- monoclinic K2B3C2N (No. 5): r2SCAN+rVV10 volume per atom 22 Å³/atom
- trigonal Ca4Bi2O9 (No. 165): r²SCAN volume per atom 14 Å³/atom